[DFT (r2SCAN)] amorphous InGaZnO4, O atom (bonded to 2 In and 1 Ga; 2.73 Å from the defect) at an O vacancy holding one H (charge -1; as H on metal; the missing O was bonded to 1 In, 2 Ga and 1 Zn; nearest metals Ga at 1.8 Å, Ga at 2.1 Å, In at 2.3 Å, Zn at 2.4 Å and In at 3.7 Å) (remark: not checked against measurements; a learned potential made the glass; metals trap two of the electrons, and in HSE06 such forms are almost never as stable as charge +1; without the cell's charged background, about 0.2 eV higher per unit of positive charge; with the core hole its sign may differ): O 1s XPS binding energy shift (initial-state approximation) referenced to the mean of all O sites in the defect-free film = -0.50 eV, initial-state chemical shift of the O 1s XPS binding energy from the same atom's defect-free value = -0.35 eV
[DFT (r2SCAN)] amorphous 5:1:3 indium-gallium-zinc oxide, O atom (bonded to 4 In; to 3 In without the defect; 3.57 Å from the defect) at an O vacancy holding two H (charge +2; as one H on metal and a hydroxyl; the missing O was bonded to 3 In and 1 Ga; nearest metals Ga at 1.8 Å, In at 2.3 Å, In at 2.3 Å, In at 2.3 Å and In at 3.5 Å) (remark: not checked against measurements; a learned potential made the glass; without the cell's charged background, about 0.2 eV higher per unit of positive charge; with the core hole its sign may differ): O 1s XPS binding energy shift (initial-state approximation) referenced to the mean of all O sites in the defect-free film = 0.01 eV, initial-state chemical shift of the O 1s XPS binding energy from the same atom's defect-free value = 0.02 eV
[DFT (r2SCAN)] In₂O₃ in the amorphous phase, O atom (of a hydroxyl; neighbours In at 2.23 Å (which has 6 O), In at 2.26 Å (6 O), In at 2.29 Å (6 O); H at 0.973 Å; 0.97 Å from the defect) at interstitial H (charge -1; as a hydroxyl; nearest metals In at 2.7 Å, In at 2.9 Å, In at 2.9 Å, In at 3.0 Å and In at 3.2 Å) (remark: not checked against measurements; a learned potential made the glass; the structure isn't a minimum in HSE06; it may ionize in a larger cell; metals trap two of the electrons, and in HSE06 such forms are almost never as stable as charge +1; includes a lasting rearrangement of the glass; without the cell's charged background, about 0.2 eV higher per unit of positive charge; with the core hole its sign may differ): O 1s XPS binding energy shift (initial-state approximation) referenced to the mean of all O sites in the defect-free film = 0.59 eV, initial-state chemical shift of the O 1s XPS binding energy from the same atom's defect-free value = 0.82 eV
[DFT (r2SCAN)] amorphous 2:1:3 indium-gallium-zinc oxide, O atom (bonded to 1 In, 1 Ga and 1 Zn; 3.70 Å from the defect) at interstitial H (charge +1; as a hydroxyl; nearest metals Ga at 2.4 Å, In at 2.6 Å, In at 2.7 Å, In at 2.8 Å and In at 3.1 Å) (remark: not checked against measurements; a learned potential made the glass; without the cell's charged background, about 0.2 eV higher per unit of positive charge; with the core hole its sign may differ): O 1s XPS binding energy shift (initial-state approximation) referenced to the mean of all O sites in the defect-free film = -0.08 eV, initial-state chemical shift of the O 1s XPS binding energy from the same atom's defect-free value = 0.19 eV